Relaxed structures from a DFT study of these cases:
- the sublimation Hf2(C6H15NSi)2(NMe2)4(s) → Hf2(C6H15NSi)2(NMe2)4(g) (C6H15NSi has SMILES CC[Si]([N-2])(CC)CC); molecular crystal, hypothetical packing copied from the Ti analogue
- the sublimation 1/2 Hf2(C6H15NSi)2(NMe2)4(s) → HfC10H27N3Si(g) (C6H15NSi has SMILES CC[Si]([N-2])(CC)CC); molecular crystal, hypothetical packing copied from the Ti analogue
- gaseous Hf2(C6H15NSi)2(NMe2)4 in the saturated vapor over solid Hf2(C6H15NSi)2(NMe2)4 (C6H15NSi has SMILES CC[Si]([N-2])(CC)CC); molecular crystal, hypothetical packing copied from the Ti analogue
- gaseous HfC10H27N3Si in the saturated vapor over solid Hf2(C6H15NSi)2(NMe2)4 (C6H15NSi has SMILES CC[Si]([N-2])(CC)CC); molecular crystal, hypothetical packing copied from the Ti analogue
- gaseous Hf2(C6H15NSi)2(NMe2)4 (C6H15NSi has SMILES CC[Si]([N-2])(CC)CC); hypothetical packing copied from the Ti analogue
- gaseous HfC10H27N3Si, the monomer of Hf2(C6H15NSi)2(NMe2)4 (C6H15NSi has SMILES CC[Si]([N-2])(CC)CC); hypothetical packing copied from the Ti analogue

They can include metastable forms, forms that only their symmetry keeps from distorting, and reference structures, such as a clean host or a free molecule. Many lattices were held, and may come from another functional.

The crystal (HfC10H27N3Si), relaxed in rev-vdW-DF2 with the lattice free:
{"group": "P2_1/c", "cell": {"a": 10.607, "b": 12.835, "c": 14.77, "beta": 128.91}, "sites": [["C", "4e", 0.0619, 0.7123, 0.6225], ["C", "4e", 0.0663, 0.1966, 0.1324], ["C", "4e", 0.0685, 0.5931, 0.6329], ["C", "4e", 0.2449, 0.2023, 0.1844], ["C", "4e", 0.2526, 0.0961, 0.4293], ["C", "4e", 0.2781, 0.0441, 0.8469], ["C", "4e", 0.2921, 0.7375, 0.5649], ["C", "4e", 0.334, 0.7152, 0.9914], ["C", "4e", 0.4494, 0.5547, 0.3223], ["C", "4e", 0.4831, 0.1119, 0.6323], ["H", "4e", 0.0277, 0.1143, 0.1193], ["H", "4e", 0.0393, 0.0573, 0.9471], ["H", "4e", 0.0514, 0.2284, 0.1948], ["H", "4e", 0.0521, 0.2415, 0.899], ["H", "4e", 0.0729, 0.5665, 0.706], ["H", "4e", 0.1245, 0.072, 0.3667], ["H", "4e", 0.1603, 0.7482, 0.7073], ["H", "4e", 0.1673, 0.0918, 0.8009], ["H", "4e", 0.1757, 0.5601, 0.6469], ["H", "4e", 0.2496, 0.7418, 0.9001], ["H", "4e", 0.2598, 0.1792, 0.4115], ["H", "4e", 0.2623, 0.1768, 0.1215], ["H", "4e", 0.2634, 0.5226, 0.3877], ["H", "4e", 0.2938, 0.2175, 0.7116], ["H", "4e", 0.3053, 0.6516, 0.5682], ["H", "4e", 0.3221, 0.0506, 0.4097], ["H", "4e", 0.3233, 0.1534, 0.2631], ["H", "4e", 0.3273, 0.6293, 0.9903], ["H", "4e", 0.3806, 0.0919, 0.9186], ["H", "4e", 0.3806, 0.7362, 0.1563], ["H", "4e", 0.4372, 0.5684, 0.8792], ["H", "4e", 0.4381, 0.0121, 0.1082], ["H", "4e", 0.4439, 0.6263, 0.362], ["H", "4e", 0.4575, 0.7364, 0.0251], ["H", "4e", 0.4646, 0.5804, 0.258], ["H", "4e", 0.4717, 0.5987, 0.778], ["H", "4e", 0.4995, 0.1961, 0.6245], ["Hf", "4e", 0.1777, 0.0268, 0.5923], ["N", "4e", 0.0395, 0.6008, 0.9947], ["N", "4e", 0.3055, 0.0095, 0.7673], ["N", "4e", 0.3148, 0.0804, 0.5482], ["Si", "4e", 0.08, 0.7338, 0.0116]]}

A free molecule (20 C, 54 H, 2 Hf, 6 N and 2 Si atoms), relaxed in rev-vdW-DF2:
84
pbc="F F F"
H -3.057 0.178 3.188
H -2.059 -0.881 2.152
H -3.829 -0.825 1.926
H -4.839 1.219 0.903
H -3.767 2.559 0.42
H -4.076 2.242 2.153
H -1.16 3.574 -2.975
H -0.189 2.081 -2.826
H 0.509 3.655 -2.343
H -0.372 4.746 -0.236
H -1.621 3.885 0.701
H -2.045 4.636 -0.86
H 3.057 -0.178 -3.188
H 2.059 0.881 -2.152
H 3.829 0.825 -1.926
H 4.839 -1.219 -0.903
H 3.767 -2.559 -0.42
H 4.076 -2.242 -2.153
H 1.16 -3.574 2.975
H 0.189 -2.081 2.826
H -0.509 -3.655 2.343
H 0.372 -4.746 0.236
H 1.621 -3.885 -0.701
H 2.045 -4.636 0.86
H -4.459 -3.017 -2.29
H -4.493 -4.047 -0.846
H -3.274 -4.324 -2.105
H 0.099 -1.606 -4.552
H 0.999 -3.128 -4.394
H 1.222 -1.833 -3.197
H -4.203 0.099 -1.816
H -4.111 1.06 -3.309
H -2.873 1.256 -2.069
H 4.459 3.017 2.29
H 4.493 4.047 0.846
H 3.274 4.324 2.105
H -0.099 1.606 4.552
H -0.999 3.128 4.394
H -1.222 1.833 3.197
H 4.203 -0.099 1.816
H 4.111 -1.06 3.309
H 2.873 -1.256 2.069
H -2.252 -3.108 -0.104
H -3.437 -1.819 -0.277
H -0.267 -3.67 -2.261
H -1.374 -3.476 -3.612
H -1.974 -0.161 -3.962
H -3.323 -1.284 -3.799
H 2.252 3.108 0.104
H 3.437 1.819 0.277
H 0.267 3.67 2.261
H 1.374 3.476 3.612
H 1.974 0.161 3.962
H 3.323 1.284 3.799
N -2.76 0.866 1.193
N -0.92 2.829 -0.997
N 2.76 -0.866 -1.193
N 0.92 -2.829 0.997
N -0.637 -0.602 -1.056
N 0.637 0.602 1.056
C -2.933 -0.21 2.154
C -3.906 1.759 1.167
C -0.418 3.044 -2.342
C -1.251 4.074 -0.324
C 2.933 0.21 -2.154
C 3.906 -1.759 -1.167
C 0.418 -3.044 2.342
C 1.251 -4.074 0.324
C -3.821 -3.54 -1.558
C 0.474 -2.344 -3.824
C -3.51 0.502 -2.572
C 3.821 3.54 1.558
C -0.474 2.344 3.824
C 3.51 -0.502 2.572
C -2.863 -2.568 -0.852
C -0.665 -2.92 -2.97
C -2.668 -0.603 -3.224
C 2.863 2.568 0.852
C 0.665 2.92 2.97
C 2.668 0.603 3.224
Si -1.669 -1.642 -1.994
Si 1.669 1.642 1.994
Hf -1.085 1.065 0.026
Hf 1.085 -1.065 -0.026

A free molecule (20 C, 54 H, 2 Hf, 6 N and 2 Si atoms), relaxed in rev-vdW-DF2:
84
pbc="F F F"
H -1.878 2.229 -3.763
H -3.498 1.506 -3.598
H -2.279 0.724 -4.642
H -2.563 -1.392 -3.321
H -3.764 -0.582 -2.27
H -2.307 -1.334 -1.558
H 0.399 3.753 -3.547
H 0.554 1.977 -3.565
H 1.942 2.978 -3.065
H 1.895 4.073 -0.83
H 0.445 3.88 0.193
H 0.381 4.915 -1.262
H 3.957 -0.144 2.449
H 3.167 0.69 1.079
H 3.101 1.4 2.717
H 1.625 0.328 4.427
H 0.694 -1.124 3.968
H 2.46 -1.238 4.194
H -2.458 -3.396 1.917
H -2.362 -2.267 0.542
H -1.739 -3.937 0.374
H 0.343 -4.556 1.643
H 1.179 -3.291 2.583
H -0.374 -3.957 3.166
H 4.445 -4.116 -0.764
H 4.618 -2.882 -2.027
H 3.363 -4.127 -2.171
H 4.431 0.225 -1.212
H 3.077 1.363 -1.368
H 4.416 1.402 -2.541
H -0.551 -4.141 -3.159
H -0.635 -3.169 -1.674
H 0.686 -4.328 -1.898
H -2.709 -0.115 4.446
H -3.87 -1.264 3.751
H -2.214 -1.185 3.117
H -0.186 4.021 2.57
H 0.705 3.348 3.948
H 0.819 2.567 2.356
H -4.642 2.201 0.195
H -4.14 3.67 -0.669
H -3.276 2.14 -0.928
H 3.436 -1.928 0.018
H 2.192 -3.172 -0.118
H 3.731 -0.899 -3.386
H 2.414 0.252 -3.57
H 0.256 -1.809 -3.66
H 1.61 -2.933 -3.801
H -3.943 0.017 1.606
H -4.267 1.138 2.931
H -0.731 1.292 3.931
H -1.764 2.712 4.066
H -1.994 3.754 0.632
H -3.349 3.712 1.755
N -1.947 0.497 -2.55
N 0.371 2.821 -1.625
N 1.834 -0.278 2.393
N -0.522 -2.613 1.517
N 0.784 -0.492 -0.858
N -1.04 0.716 0.787
C -2.416 1.271 -3.686
C -2.677 -0.754 -2.419
C 0.837 2.89 -3.003
C 0.789 3.97 -0.847
C 3.066 0.448 2.148
C 1.649 -0.59 3.802
C -1.823 -3.073 1.066
C 0.185 -3.645 2.259
C 3.882 -3.469 -1.455
C 3.777 0.733 -1.941
C 0.055 -3.59 -2.421
C -3.048 -0.573 3.503
C 0.129 3.079 3.047
C -3.767 2.767 -0.16
C 2.893 -2.555 -0.714
C 3.019 -0.279 -2.811
C 0.903 -2.49 -3.075
C -3.481 0.497 2.489
C -1.074 2.186 3.378
C -2.815 3.108 0.997
Si 1.866 -1.427 -1.842
Si -2.07 1.602 1.875
Hf -0.536 1.049 -1.167
Hf 0.326 -0.785 1.108

A free molecule (10 C, 27 H, 1 Hf, 3 N and 1 Si atoms), relaxed in rev-vdW-DF2:
42
pbc="F F F"
H 2.601 -0.286 3.431
H 1.109 -0.611 2.494
H 1.517 1.061 2.984
H 3.391 2.214 1.864
H 4.329 1.351 0.616
H 4.475 0.871 2.324
H 0.535 2.5 -2.31
H 0.012 0.795 -2.462
H 1.076 1.524 -3.704
H 3.413 2.009 -3.131
H 4.038 1.592 -1.52
H 2.918 2.969 -1.708
H -3.693 -1.074 2.088
H -3.318 -2.483 3.099
H -3.689 -2.698 1.377
H -2.276 -0.768 -2.916
H -2.359 -2.458 -3.451
H -0.809 -1.766 -2.917
H -1.47 1.307 1.962
H -1.848 2.623 0.83
H -0.332 1.704 0.661
H -1.176 -2.868 1.791
H -1.185 -1.262 2.512
H -1.837 -3.255 -1.117
H -3.264 -2.218 -1.082
H -2.055 0.968 -1.063
H -3.169 0.529 0.23
N 0.357 -1.037 -0.248
N 2.669 0.265 1.381
N 2.014 1.037 -1.861
Hf 2.087 -0.427 -0.448
C 1.936 0.096 2.63
C 3.759 1.215 1.55
C 0.852 1.482 -2.619
C 3.14 1.94 -2.059
C -3.171 -2.045 2.098
C -1.893 -1.782 -2.716
C -1.404 1.617 0.906
C -1.684 -1.887 1.748
C -2.174 -2.213 -1.27
C -2.094 0.604 -0.02
Si -1.33 -1.134 0.042

A free molecule (10 C, 27 H, 1 Hf, 3 N and 1 Si atoms), relaxed in rev-vdW-DF2:
42
pbc="F F F"
H 3.877 -1.27 -0.76
H 2.405 -0.294 -1.062
H 2.412 -2.047 -1.423
H 3.873 -2.885 1.096
H 2.391 -3.659 0.468
H 2.439 -3.032 2.138
H -2.471 -2.096 1.193
H -2.199 -0.344 1.436
H -2.732 -1.371 2.803
H 0.512 -3.081 3.139
H -0.851 -3.706 2.172
H -1.146 -2.978 3.776
H 1.63 3.848 -1.138
H 2.731 3.15 -2.342
H 2.498 2.349 -0.77
H -3.234 2.176 0.483
H -2.947 3.806 1.124
H -1.965 2.436 1.695
H -0.251 -0.954 -2.666
H -1.849 -1.694 -2.433
H -0.743 -1.496 -1.051
H 1.205 1.162 -2.627
H 0.302 2.643 -2.938
H -0.679 3.87 0.028
H -1.912 3.556 -1.195
H -2.585 0.265 -1.03
H -2.058 0.839 -2.612
N 0.263 0.808 0.504
N 2.3 -1.531 0.638
N -0.694 -1.577 2.243
Hf 0.913 -0.457 1.677
C 2.769 -1.269 -0.716
C 2.766 -2.831 1.104
C -2.09 -1.331 1.901
C -0.537 -2.89 2.854
C 1.982 2.899 -1.573
C -2.447 2.876 0.807
C -1.108 -1.018 -1.975
C 0.817 2.076 -2.139
C -1.418 3.119 -0.306
C -1.695 0.369 -1.677
Si -0.476 1.564 -0.846
